{"compound": "SiO2 layer on the (111) surface of silicon", "system": "Si atom (bonded to 1 H at 1.50 Å, 1 O at 1.75 Å and 3 Si at 2.35 to 2.54 Å; bonded to the added H; 0.4 Å into the Si from the interface) at interstitial H (charge -1; 0.6 Å into the amorphous SiO2 from the interface) in a stack", "method": "r2SCAN ΔSCF on HSE06 geometries", "remark": "atoms' shifts narrowly missed their lab check; one small model of the interface; the frozen core made Si's shifts 12% too large in test molecules", "core-level Si 2p binding-energy shift (relative to the mean line inside the Si without the defect) [eV]": 0.10}